Simulation summary

At the HISS+SOC level, the (11-20) surface of BaHfAs2 (R-3m) (10.0 Å film) (remark: doubtful) shows an electron affinity of 3.26 eV.

According to r²SCAN, Ni substituting for Fe in TaVFe4 (F-43m) (1 in 16) (remark: doubtful) has a substitutional energy of -0.10 eV.

According to r2SCAN+SOC, Au substituting for Ti in 1T-TiS2 (P-3m1) (1 in 9) (remark: doubtful: it includes the strain energy of another functional's geometry) has a substitutional energy of 5.86 eV.

At the r2SCAN+SOC level, the Ti4MoBi(010) surface (C2/m) (t_film = 3.4 Å) shows a work function of 3.59 eV.